First-principles data

crystal & space group & case & functional & result \\
\hline
chalcopyrite AgAlTe$_2$ & - & - & r2SCAN+rVV10 & density 5.35 g/cm³; energy relative to the most stable decomposition products -35 meV/atom; E$_{coh}$ 3.36 eV atom⁻¹ \\
Ga2TiO5 & P21/c & (120) surface & r²SCAN & γ$_{surf}$ 1.01 J/m2 \\